1. MoSiC$_{2}$ in R3m: RPBE ΔE$_{f}$ 0.24 eV atom⁻¹
2. GaIn3O6 in R3: PBEsol ΔE$_{f}$ -1.72 eV atom⁻¹
3. BaAl$_{2}$SnO$_{6}$ in P4/mmm: r2SCAN ΔE$_{f}$ -2.44 eV atom⁻¹
4. Cd$_{3}$SeTe$_{2}$ in C222: r2SCAN ΔE$_{f}$ -0.52 eV atom⁻¹